First-principles data

DFT (r2SCAN) predicts that Be$_2$HgCdS$_4$ in I-42m, No. 121 has a formation energy from the elements of -0.77 eV per atom.

LAK gives Cu$_2$InYO$_2$Se$_2$ in P4mm, No. 99 an average DOS within approximately ±0.2 eV of the Fermi level of 0.171 states/eV per atom.

DFT-PBEsol predicts that NbLiSe$_3$ in R-3, No. 148 (remark: doubtful: the gap is so narrow that the bands may be inverted) has an electron effective mass m* of 0.59 m_0.

DFT-PBEsol predicts that Ni$_3$HfSi$_4$ in Pm, No. 6 (-4.5% biaxial strain parallel to (010), zero out-of-plane strain) has a calculated band-gap energy of 0.00 eV.

DFT (r2SCAN) gives In$_3$AgAu$_3$Sb$_2$ in C222$_1$, No. 20 an average DOS within approximately ±0.4 eV of the Fermi level of 0.332 states/eV per atom and an energy difference ΔE with respect to the I-4m2 ordered configuration of -4.188 meV atom⁻¹.

GW (G0W0 from PBE) predicts that MoTiS$_2$Se$_2$ in P3m1, No. 156 (under uniaxial strain of +3% in the [11-20] direction) has an average DOS within approximately ±0.2 eV of the Fermi level of 0.077 states/eV per atom.

hybrid DFT (HSE06) predicts that Pb3MgSe4 in R-3m (+1.5% uniaxial strain along [1-100], other dimensions held) has a calculated band-gap energy of 0.83 eV.

MS-PBEl predicts that HfSe$_2$ in R-3m, No. 166 (remark: doubtful: it includes the strain energy of another functional's geometry) has a formation energy from the elements of -1.33 eV per atom.

DFT (r2SCAN) gives CrMnPt6 in P4/mmm (+2% biaxial strain in the (110) plane) a V/N of 15.3 A^3/atom.

DFT-PBE predicts that NiW$_3$B$_3$ in Cmcm, No. 63 has an a of 3.207 Å, a b of 8.451 Å and a c lattice constant of 10.79 Å.

DFT-PBEsol predicts that Al$_2$FeV$_3$C$_2$ in P3m1, No. 156 ((0001) in-plane biaxial strain of +2%) has a V/N of 11.8 A^3/atom.

DFT-PBEsol predicts that Al$_5$Pt$_3$Ti in Imm2, No. 44 (+3% strain along the [100] axis, no transverse cell relaxation) has an average DOS within approximately ±0.2 eV of the Fermi level of 0.586 states/eV per atom, an E(ε) − E(0) of 9.982 meV atom⁻¹ and a uniaxial stress σ (positive in tension) of 6.247 GPa.

rVV10 predicts that Sr3In2O4Te2 in R-3m (on the lattice of Sr3Bi2O4Te2) has an average nearest-neighbour interatomic distance of 2.695 Å and an In-site bond length averaged over the 6 nearest neighbours of 2.777 Å.

OFR2 predicts that Ti3SnC in Pm-3m has a calculated band-gap energy of 0.00 eV.

hybrid DFT (HSE06) predicts that Si$_5$Ge$_4$Sn in Imm2, No. 44 (under uniaxial strain of -2.4% in the [001] direction) has a calculated smallest valence-to-conduction band gap at the same k-point of 0.547 eV, an E(ε) − E(0) of 4.515 meV atom⁻¹ and a uniaxial stress σ (positive in tension) of -2.696 GPa.

MS-PBEl gives Ni$_3$Ti in Pmmn, No. 59 (at 15 GPa) (remark: doubtful: the average over energy may be far from the value at the Fermi level itself, and can even change the other way) an average DOS within approximately ±0.2 eV of the Fermi level of 0.432 states/eV per atom.